rev-vdW-DF2 with spin-orbit coupling gives multilayer WS₂ (N = 5) with layer sequence AbA BcB AbA BaB AcA (sites lettered from the bottom, anions in capitals) (remark: not checked against measurements) a mean electrostatic potential at layer 2's atoms minus layer 1's (from the bottom) of -50.8 mV, a mean electrostatic potential at layer 3's atoms minus layer 2's (from the bottom) of 59.1 mV, a mean electrostatic potential at layer 4's atoms minus layer 3's (from the bottom) of -0.1 mV and a mean electrostatic potential at layer 5's atoms minus layer 4's (from the bottom) of -67.7 mV. rev-vdW-DF2 predicts that 4-layer WSe₂ with mixed 3R/2H stacking (AbA BcB CbC AcA) (sites lettered from the bottom, anions in capitals) (remark: not checked against measurements) has a mean electrostatic potential at layer 2's atoms minus layer 1's (from the bottom) of -42.0 mV, a mean electrostatic potential at layer 3's atoms minus layer 2's (from the bottom) of 0.0 mV and a mean electrostatic potential at layer 4's atoms minus layer 3's (from the bottom) of 42.0 mV. LDA gives a 6-layer stack of MoS2 in AbA BcB AbA BcB AbA BcB stacking (sites lettered from the bottom, anions in capitals) (remark: not checked against measurements) a mean electrostatic potential at layer 2's atoms minus layer 1's (from the bottom) of -66.6 mV, a mean electrostatic potential at layer 3's atoms minus layer 2's (from the bottom) of 78.2 mV, a mean electrostatic potential at layer 4's atoms minus layer 3's (from the bottom) of -78.4 mV, a mean electrostatic potential at layer 5's atoms minus layer 4's (from the bottom) of 79.0 mV and a mean electrostatic potential at layer 6's atoms minus layer 5's (from the bottom) of -95.0 mV. r²SCAN+rVV10 predicts that a 5-layer stack of BN in Ab Ca Ab Ca Ac stacking (sites lettered from the bottom, anions in capitals) (remark: not checked against measurements) has a mean electrostatic potential at layer 2's atoms minus layer 1's (from the bottom) of -90.3 mV, an electron transfer upward from layer 1 to layer 2 of 2.99 ×10¹² cm⁻², a mean electrostatic potential at layer 3's atoms minus layer 2's (from the bottom) of 118.2 mV, an electron transfer upward from layer 2 to layer 3 of -3.28 ×10¹² cm⁻², a mean electrostatic potential at layer 4's atoms minus layer 3's (from the bottom) of -118.9 mV and an electron transfer upward from layer 3 to layer 4 of 3.25 ×10¹² cm⁻².